Simulation summary

| formula | space group | system | method | result |
|---|---|---|---|---|
| Cu2MnTe3 | Pmmn | - | DFT-r2SCAN | magnetization M 0.6 μB per atom |
| LiMgRhGa | F-43m | (331) surface | DFT-r2SCAN | γ_surf 1.1 J/m² |